Calculated properties

Compound  Space group  Case  Functional  Result
AuInNb  P6_3/mmc, hexagonal  -  HISS  DOS within ~0.2 eV of EF 0.589 states/eV per atom
HfWSi  P-62m  -  PBEsol  DOS within ~0.2 eV of EF 0.951 states/eV per atom
Co3GeRuSi3  R3, rhombohedral  biaxially strained by -1% in the (0001) plane  r2SCAN  DOS within ~0.2 eV of EF 0.363 states/eV per atom; spin polarization P close to the Fermi level -56.05 %; maximum atom-resolved spin moment 0.431 μ_B
Pd8Zr  I4/mmm, tetragonal  -  r2SCAN+rVV10  DOS within ~0.2 eV of EF 0.858 states/eV per atom